Formula & Space group & System & Functional & Result \\
\hline
AuO & C2/m, no. 12 & interstitial Li atom (Liᵢ) & the study of a defect (r²SCAN+rVV10, against HSE06's band edges) & defect's formation energy in mid-gap, under the growth that favours it 1.85 eV; interstitial's formation energy in mid-gap, from its element -1.74 eV \\
SrNb₂O₄ & Pbcm, no. 57 & La substitutional on Sr (LaSr) & the study of a defect (r²SCAN, against HSE06's band edges) & defect's formation energy in mid-gap, under the growth that favours it 0.95 eV \\
cubic ruthenium tetroxide & - & O vacancy (VO) & the study of a defect (r²SCAN+rVV10, against HSE06's band edges) & defect's formation energy in mid-gap, under the growth that favours it 1.22 eV \\
SrCaMgP₂ & Cmc2₁, no. 36 & interstitial Al atom (Alᵢ) & the study of a defect (r²SCAN+rVV10, against HSE06's band edges) & defect's formation energy in mid-gap, under the growth that favours it 1.81 eV; interstitial's formation energy in mid-gap, from its element 1.74 eV \\
ZnHfN₂ & P3m1, no. 156 & interstitial O atom (Oᵢ) & the study of a defect (r²SCAN, against HSE06's band edges) & defect's formation energy in mid-gap, under the growth that favours it 3.59 eV; interstitial's formation energy in mid-gap, from its element -0.35 eV \\
InAl₃As₄ & P-43m, no. 215 & Cu substitutional on Al (CuAl) & the study of a defect (r²SCAN, against HSE06's band edges, with one trapped carrier's self-interaction removed) & defect's formation energy in mid-gap, under the growth that favours it 0.86 eV \\
Ag2ZrTe3 & C2/m & interstitial H & the study of a defect (r²SCAN+rVV10, against HSE06's band edges) & defect's formation energy in mid-gap, under the growth that favours it 1.52 eV \\
Cd₂Sn₂Sb₃As & C2, no. 5 & interstitial Tl atom (Tlᵢ) & the study of a defect (r²SCAN+rVV10, against HSE06's band edges) & defect's formation energy in mid-gap, under the growth that favours it 1.23 eV; interstitial's formation energy in mid-gap, from its element 1.11 eV \\
wurtzite silicon carbide & - & interstitial Mn atom (Mnᵢ) & the study of a defect (r²SCAN, against HSE06's band edges, with one trapped carrier's self-interaction removed) & defect's formation energy in mid-gap, under the growth that favours it 5.38 eV; interstitial's formation energy in mid-gap, from its element 5.13 eV \\
Ti₃GeO₈ & C222, no. 21 & Fe substitutional on Ge (FeGe) & the study of a defect (r²SCAN, against HSE06's band edges) & defect's formation energy in mid-gap, under the growth that favours it 0.68 eV \\
Cd₄Se₃S & Pmn2₁, no. 31 & interstitial N atom (Nᵢ) & the study of a defect (r²SCAN, against HSE06's band edges) & defect's formation energy in mid-gap, under the growth that favours it 4.04 eV; interstitial's formation energy in mid-gap, from its element 3.01 eV \\
silver thioarsenate & Pmn2₁, no. 31 & interstitial Ni atom (Niᵢ) & the study of a defect (r²SCAN, against HSE06's band edges) & defect's formation energy in mid-gap, under the growth that favours it 1.75 eV; interstitial's formation energy in mid-gap, from its element 0.50 eV \\
Ag₂MgGeO₄ & I-4, no. 82 & interstitial Ga atom (Gaᵢ) & the study of a defect (r²SCAN, against HSE06's band edges) & defect's formation energy in mid-gap, under the growth that favours it 4.32 eV; interstitial's formation energy in mid-gap, from its element -0.64 eV \\
AgCuHgGeTe₄ & I-4, no. 82 & interstitial P atom (Pᵢ) & the study of a defect (r²SCAN, against HSE06's band edges) & defect's formation energy in mid-gap, under the growth that favours it 1.90 eV; interstitial's formation energy in mid-gap, from its element 1.71 eV \\
rock-salt CaO & Fm-3m & interstitial S & the study of a defect (r²SCAN, against HSE06's band edges) & defect's formation energy in mid-gap, under the growth that favours it 5.18 eV; interstitial's formation energy in mid-gap, from its element 4.34 eV \\
CaTi₂O₅ & Pmmn, no. 59 & Sb substitutional on Ti (SbTi) & the study of a defect (r²SCAN, against HSE06's band edges) & defect's formation energy in mid-gap, under the growth that favours it 0.26 eV; defect's formation energy in mid-gap on its cheapest site, under the growth that favours it 0.26 eV \\
Zn₂SnSiP₄ & I-4, no. 82 & interstitial H atom (Hᵢ) & the study of a defect (r²SCAN, against HSE06's band edges) & defect's formation energy in mid-gap, under the growth that favours it 1.66 eV \\
Zn2Mo3O8 & P63mc & Ag on Zn's site & the study of a defect (r²SCAN, against HSE06's band edges) & defect's formation energy in mid-gap, under the growth that favours it 2.25 eV \\
silicon & - & substitutional B atom (BSi) & the study of a defect (r²SCAN, against HSE06's band edges) & defect's formation energy in mid-gap, under the growth that favours it 0.80 eV \\
Zr₃Pt₃Sb₄ & I-43d, no. 220 & Y substitutional on Zr (YZr) & the study of a defect (r²SCAN, against HSE06's band edges) & defect's formation energy in mid-gap, under the growth that favours it 0.25 eV \\
Mg2GeO4 & Fd-3m & interstitial Ni & the study of a defect (r²SCAN, against HSE06's band edges) & defect's formation energy in mid-gap, under the growth that favours it 3.97 eV; interstitial's formation energy in mid-gap, from its element 3.97 eV \\
MgCdGe₂P₄ & I-4, no. 82 & Fe substitutional on Ge (FeGe) & the study of a defect (r²SCAN, against HSE06's band edges) & defect's formation energy in mid-gap, under the growth that favours it 1.89 eV; defect's formation energy in mid-gap on its cheapest site, under the growth that favours it 1.89 eV \\
Cs₂Sn₂ICl₅ & Amm2, no. 38 & P substitutional on Cl (PCl) & the study of a defect (r²SCAN+rVV10, against HSE06's band edges) & defect's formation energy in mid-gap, under the growth that favours it 1.34 eV \\
beta-vanadium pentoxide & - & Ti substitutional on vanadium (Ti_V) & the study of a defect (r²SCAN+rVV10, against HSE06's band edges, with one trapped carrier's self-interaction removed) & defect's formation energy in mid-gap, under the growth that favours it 1.41 eV \\
CaFe2O4-type strontium yttrium oxide & - & Na substitutional on Sr (NaSr) & the study of a defect (r²SCAN, against HSE06's band edges, with one trapped carrier's self-interaction removed) & defect's formation energy in mid-gap, under the growth that favours it -0.31 eV \\
SnSe₅ & C2/m, no. 12 & interstitial Na atom (Naᵢ) & the study of a defect (r²SCAN+rVV10, against HSE06's band edges) & defect's formation energy in mid-gap, under the growth that favours it 0.21 eV; interstitial's formation energy in mid-gap, from its element -1.98 eV \\
Mg2GeS4 & Pnma & Al on Ge's site & the study of a defect (r²SCAN, against HSE06's band edges, with one trapped carrier's self-interaction removed) & defect's formation energy in mid-gap, under the growth that favours it 0.07 eV; defect's formation energy in mid-gap on its cheapest site, under the growth that favours it 0.07 eV \\
AgCd₂AlTe₄ & I-42m, no. 121 & As substitutional on Te (AsTe) & the study of a defect (r²SCAN+rVV10, against HSE06's band edges, with one trapped carrier's self-interaction removed) & defect's formation energy in mid-gap, under the growth that favours it 0.72 eV \\
Mg₆NiO₈ & Fm-3m, no. 225 & Ga substitutional on Ni (GaNi) & the study of a defect (r²SCAN, against HSE06's band edges, with one trapped carrier's self-interaction removed) & defect's formation energy in mid-gap, under the growth that favours it 1.59 eV; defect's formation energy in mid-gap on its cheapest site, under the growth that favours it 1.59 eV \\
Ba₃SrTi₄O₁₂ & I4mm, no. 107 & In substitutional on Ti (InTi) & the study of a defect (r²SCAN, against HSE06's band edges, with one trapped carrier's self-interaction removed) & defect's formation energy in mid-gap, under the growth that favours it -0.08 eV \\
TiNF & Pmmn & Mn on Ti's site & the study of a defect (r²SCAN+rVV10, against HSE06's band edges) & defect's formation energy in mid-gap, under the growth that favours it 1.38 eV \\
Bi₃O₂S₃ & I4/mmm, no. 139 & interstitial Cd atom (Cdᵢ) & the study of a defect (r²SCAN+rVV10, against HSE06's band edges) & defect's formation energy in mid-gap, under the growth that favours it 2.01 eV; interstitial's formation energy in mid-gap, from its element 0.84 eV \\